DFT results

Within ωB97X-D3(BJ), gaseous Al2Cl6⁺ (doublet, cation of: aluminium trichloride dimer) is found to have a d(Al–Al) of 3.090 Å and an Al-Cl distance (min.) of 2.044 Å.
gaseous [(Al(NMe2)3)2]⁺ (doublet, rearranged, cation of: tris(dimethylamido)aluminium dimer) was studied in ωB97X-D3(BJ), where its d(Al–Al) equals 2.746 Å and its Al-N distance (min.) equals 1.775 Å.